Calculated properties

[r2SCAN] amorphous InGaZnO4 quenched at 3 K/ps, O atom (bonded to 1 In, 1 Ga and 1 Zn at 1.83 to 2.14 Å), melt-quench model no. 1, without defects (remark: such values missed their lab check; a learned potential made the glass): ¹⁷O C_Q = 5.55 MHz, electric field gradient asymmetry parameter = 0.46